First-principles data

According to PBEsol ΔSCF on r2SCAN+rVV10 geometries, a surface In atom (bonded to 3 P, and to N of the adsorbate; 2.4 Å below the adsorbate-free surface's top heavy atom) beside reacted NF3 (split into N (on In and P), 2 × F (on P) and F (on In)) on bare InP(110) (coverage 0.68 per nm²) (remark: its lab check passed, but had no case like this; its calibration, in a metal, may not carry over; other products may be lower) has an In 3d5/2 core ionization energy (relative to the vacuum level of the surface with no adsorbate, calibrated using one experimental peak) of 449.31 eV.